DFT results

[r2SCAN+D3(BJ)] SiTe in Cmc21: calculated VBM–CBM gap = 0.66 eV [lab value: SiTe (amorphous): optical gap 1.24 eV (mobility edge to mobility edge transition, pump-probe reflectivity)]
[GGA-PBEsol] intermetallic Fe2CuAl3 in No. 123, under uniaxial strain of +1.5% in the [110] direction, other dimensions fixed: calculated VBM–CBM gap = 0.00 eV